Computed values

4H-SiC (P63mc), N on C's site next to O on C's site, 4H polytype, charge 0, spin 1/2, on the hexagonal site of C and the quasi-cubic site of C, about Cs symmetry, nucleus: C with 4 Si at 1.89 to 1.91 Å, 3.4 Å from the atom with the most spin by HSE06 (remark: this charge is never the stable one) -> A_iso(¹³C) 12.2 MHz, dipolar part of the ¹³C hyperfine interaction, (A∥ − A_iso)/2 0.35 MHz, Voronoi spin population of the atom 0.002 electrons, s-orbital spin population in the atom's PAW sphere 0.002 electrons
the gas-phase reaction Pt(acac)2 → Pt(CH3C(O)CHCO)(acac) + CH3, acac: acetylacetonate by rev-vdW-DF2//PBE0-D3(BJ) (remark: not checked against measurements) -> reaction enthalpy at 298 K 300.2 kJ/mol
wurtzite AlN with Li on 8.33% of the cation sites and Ti on 16.7% of the cation sites, stress-free, one quasi-random Al36Ti8Li4N48 cell by r²SCAN -> open-circuit longitudinal sound velocity along the c axis 9.46 km s⁻¹
ZrO2 (polar orthorhombic Pca2₁) doped with Sc on 6.25% of the cation sublattice and charge-balanced by vacancies on 1.56% of O sites, (111) film at -3% biaxial strain, one quasi-random Zr30Sc2O63 cell, uniform polarization reversal through the tetragonal structure by r²SCAN (remark: the same calculation in r2SCAN+rVV10 missed its lab check; real films switch at far lower fields) -> intrinsic coercive field from the maximum slope of the switching path, forward 6.7 MV/cm, intrinsic switching field from the maximum slope of the energy path, backward 8.8 MV/cm
Rh/WC(0001) (W-terminated, clean), single adatom by transition-state theory on rev-vdW-DF2 with r2SCAN+rVV10's prefactor (remark: the same calculation in r2SCAN+rVV10 missed its lab check on barriers) -> single-path hopping rate in the most favorable direction at 25 °C 16 s⁻¹, single-path hopping rate in the most favorable direction at 100 °C 3100 s⁻¹, single-path hopping rate in the most favorable direction at 250 °C 1.3e+06 s⁻¹, single-path hopping rate in the most favorable direction at 400 °C 3.8e+07 s⁻¹
a Ga dangling bond (backed by three N) near the interface of Al2O3 on Al0.25Ga0.75N(0001), 0.8 Å into the Al0.25Ga0.75N from interface 1, the Ga face, (0001), of Al0.25Ga0.75N against Al2O3 by HSE06 (remark: one site in one model) -> total spin magnetization in charge state +1 0.00 μB, shortest bond length of the Ga atom, to N, charge state +1 1.883 Å, q_IAO(Ga), charge state +1 0.94 e
one Cr atom on free-standing monolayer 1H-MoS2 with two neighbouring empty S columns, at the transition state for passing through by r2SCAN+rVV10 -> structural deformation energy of the sheet 2.63 eV
zinc-blende GaAs (F-43m), interstitial Ir, net spin 1 μB at charge +2 and 2 μB at charge +1 by r²SCAN (remark: the spin is unsure; such energies were too low in their lab check) -> E_em^vert (e⁻ capture, initial q = +2) 0.78 eV, vertical optical ionization energy, electron to the conduction band, initial charge state +1 0.95 eV, vertical optical transition energy for hole ionization at q = +2 0.18 eV